## the gas-phase protolysis Ir(MeCp)(cod) + HCl → Ir(cod)Cl + MeCpH, MeCpH: 1-methylcyclopentadiene, cod: 1,5-cyclooctadiene
transition-state theory with Eckart tunneling on PBE0-D3(BJ)//ωB97X-D3(BJ) results
remark: the same calculation in ωB97M-V missed its lab check on rates
log10 of the rate constant in cm³ molecule⁻¹ s⁻¹ (100 °C, high-pressure limit): -26.5
log10 of the rate constant in cm³ molecule⁻¹ s⁻¹ (200 °C, high-pressure limit): -23.8
log10 of the rate constant in cm³ molecule⁻¹ s⁻¹ (300 °C, high-pressure limit): -22.0
log10 of the rate constant in cm³ molecule⁻¹ s⁻¹ (400 °C, high-pressure limit): -20.8

## gas-phase ligand exchange Ru(C2H5)Cp(CO)2 + SiH2Cl2 → RuCpCl(CO)2 + SiH2ClCH2CH3
transition-state theory with Eckart tunneling on PW6B95-D3(BJ)//ωB97X-D3(BJ) results
remark: not checked against measurements; part of the path wasn't followed, so the barrier may be higher
log10 of the rate constant in cm³ molecule⁻¹ s⁻¹ (100 °C, high-pressure limit): -32.4
log10 of the rate constant in cm³ molecule⁻¹ s⁻¹ (200 °C, high-pressure limit): -28.8
log10 of the rate constant in cm³ molecule⁻¹ s⁻¹ (300 °C, high-pressure limit): -26.4
log10 of the rate constant in cm³ molecule⁻¹ s⁻¹ (400 °C, high-pressure limit): -24.7